{"compound": "trigonal vanadium disulfide", "space_group": "P-3m1, trigonal", "system": "lattice parameters set to HfS2 values", "method": "LDA", "magnetic moment [μ_B/atom]": 0.35}
{"compound": "cubic CoCu3", "space_group": "Fm-3m, cubic", "method": "r²SCAN", "remark": "not the ground state", "magnetic moment [μ_B/atom]": 0.49}